Simulation summary

Task: estimate the r²SCAN result for PdAuF$_5$ (palladium gold fluoride) [P$\bar{1}$, #2].
Answer: largest magnetic moment from the spin density integrated over an atomic sphere 1.25 μ_B

Task: estimate the r²SCAN result for CeNiC$_2$ (cerium nickel carbide) [Amm2, #38].
Answer: largest magnetic moment from the spin density integrated over an atomic sphere 0.76 μ_B

Q: What does r2SCAN+rVV10 give for AgTi$_3$Te$_6$ (silver titanium telluride) [R$\bar{3}$, #148]?
A: The largest magnetic moment from the spin density integrated over an atomic sphere is 0.39 μ_B.

Task: estimate the r²SCAN result for the Y-Ti-Co compound YTiCo$_2$ [P4/mmm, #123].
Answer: largest magnetic moment from the spin density integrated over an atomic sphere 1.38 μ_B

Task: estimate the r2SCAN+U result for BaCoOsO6 [P312].
Answer: largest magnetic moment from the spin density integrated over an atomic sphere 0.42 μ_B

Task: estimate the r²SCAN result for CaFe2Ge2 [C2/m].
Answer: largest magnetic moment from the spin density integrated over an atomic sphere 2.68 μ_B

Q: What does r²SCAN give for Zr5Co [Cm]?
A: The largest magnetic moment from the spin density integrated over an atomic sphere is 0.93 μ_B.

Task: estimate the r²SCAN result for ScTi4Zn5 [P4/mmm].
Answer: largest magnetic moment from the spin density integrated over an atomic sphere 0.68 μ_B

Q: What does r2SCAN+U give for KLi$_3$Mn$_4$F$_{12}$ (potassium lithium manganese fluoride) [Im$\bar{3}$, #204]?
A: The largest magnetic moment from the spin density integrated over an atomic sphere is 4.26 μ_B and the energy by which the best altermagnetic configuration is favored over the best non-altermagnetic one is -6.7 meV per magnetic atom.

Task: estimate the r²SCAN result for the La-Co-In compound La$_5$CoIn$_2$ [Pbam, #55].
Answer: largest magnetic moment from the spin density integrated over an atomic sphere 0.44 μ_B and energy by which the best altermagnetic configuration is favored over the best non-altermagnetic one -2.3 meV per magnetic atom

Task: estimate the r2SCAN+U+rVV10 result for TlCuPuBr$_6$ (thallium copper plutonium bromide) [C2/c, #15].
Answer: largest magnetic moment from the spin density integrated over an atomic sphere 4.25 μ_B

Q: What does r²SCAN give for BaGeRuO$_5$ [C2/c, #15]?
A: The largest magnetic moment from the spin density integrated over an atomic sphere is 0.80 μ_B and the energy by which the best altermagnetic configuration is favored over the best non-altermagnetic one is -1.8 meV per magnetic atom.

Q: What does r2SCAN+U give for KNiAsO$_4$·H$_2$O [Pmn2$_1$, #31]?
A: The largest magnetic moment from the spin density integrated over an atomic sphere is 1.71 μ_B, the average spin splitting within 1 eV below the valence band maximum is 0.006 eV, the average spin splitting in the lowest 1 eV of unoccupied states is 0.010 eV and the energy by which the best altermagnetic configuration is favored over the best non-altermagnetic one is 0.0 meV per magnetic atom.

Q: What does r²SCAN give for SrFeIO$_6$ [P312, #149]?
A: The largest magnetic moment from the spin density integrated over an atomic sphere is 3.93 μ_B.

Q: What does r²SCAN give for the Fe-Ru-Ir compound Fe$_2$RuIr$_9$ [P4/mmm, #123]?
A: The largest magnetic moment from the spin density integrated over an atomic sphere is 3.27 μ_B.

Q: What does r²SCAN give for SrMnPoO6 [P312]?
A: The largest magnetic moment from the spin density integrated over an atomic sphere is 2.46 μ_B.

Task: estimate the r²SCAN result for Ta$_3$CrGa$_2$C$_2$ (tantalum chromium gallium carbide) [P3m1, #156].
Answer: largest magnetic moment from the spin density integrated over an atomic sphere 2.06 μ_B

Q: What does r2SCAN+U give for Y2MgVO6 [C2/m]?
A: The largest magnetic moment from the spin density integrated over an atomic sphere is 0.78 μ_B.

Q: What does r²SCAN give for the Sc-Mn-Pt compound ScMnPt$_2$ [Pmmm, #47]?
A: The largest magnetic moment from the spin density integrated over an atomic sphere is 4.18 μ_B.

Q: What does r²SCAN give for the V-Cr-Ga compound V$_2$CrGa [P4/mmm, #123]?
A: The largest magnetic moment from the spin density integrated over an atomic sphere is 1.54 μ_B.

Task: estimate the r2SCAN+U result for Ag$_5$CuF$_8$ (silver copper fluoride) [Cm, #8].
Answer: largest magnetic moment from the spin density integrated over an atomic sphere 0.77 μ_B

Task: estimate the r²SCAN result for LiAg$_5$F$_8$ (lithium silver fluoride) [C2, #5].
Answer: largest magnetic moment from the spin density integrated over an atomic sphere 0.44 μ_B, average spin splitting within 1 eV below the valence band maximum 0.018 eV, average spin splitting in the lowest 1 eV of unoccupied states 0.038 eV and energy by which the best altermagnetic configuration is favored over the best non-altermagnetic one 0.4 meV per magnetic atom

Q: What does r²SCAN give for Mn$_2$FeCoP$_2$ (manganese iron cobalt phosphide) [Pmc2$_1$, #26]?
A: The largest magnetic moment from the spin density integrated over an atomic sphere is 3.46 μ_B and the energy by which the best altermagnetic configuration is favored over the best non-altermagnetic one is -44 meV per magnetic atom.

Q: What does r²SCAN give for PbOsF6 [P-1]?
A: The largest magnetic moment from the spin density integrated over an atomic sphere is 1.00 μ_B.